According to r2SCAN, largely disordered Tl3Nb on amorphous Al2O3 (remark: a learned potential made the glass; this method failed its lab check) has an effective metal work function of 3.975 eV. According to r2SCAN, the ZrO2/crystalline Zr3AlN4 interface, with 4.5 O/nm² at the interface (remark: a learned potential made the glass; this method failed its lab check) has an effective metal work function of 3.737 eV. At the r2SCAN level, the HfO2/Zn3Lu interface (remark: a learned potential made the glass; this method failed a lab check: effective work function on HfO₂) shows an effective metal work function of 3.442 eV. At the r2SCAN level, crystalline Mg3Zr on amorphous Al2O3 with 7 O/nm² between them (remark: a learned potential made the glass; this method failed its lab check) shows an effective metal work function of 3.343 eV.